compound	space group	system	method	remark	result
trigonal Ba3Fe3Si2NbO14	P321, no. 150	boron-for-silicon substitution (BSi), substitution level 1/4	r2SCAN+rVV10	not the ground state	total spin moment per cell 29 μ_B; largest local magnetic moment (spin contribution) 3.855 μ_B
monoclinic In5GaSe6	Cm, no. 8	-	LDA	-	calculated energy gap 0.33 eV